{"compound": "amorphous InGaZnO4 of low density (5.53 g/cm³)", "system": "O atom (bonded to 4 In; 3.51 Å from the defect) at interstitial H (charge -1; as a hydroxyl; nearest metals Ga at 2.3 Å, Zn at 2.4 Å, Zn at 2.7 Å, Ga at 2.8 Å and In at 2.9 Å)", "method": "LAK on r2SCAN geometries", "remark": "such values missed their lab check; a learned potential made the glass; metals trap two of the electrons, and in HSE06 such forms are almost never as stable as charge +1", "nuclear quadrupole coupling constant C_Q of ¹⁷O [MHz]": 1.95}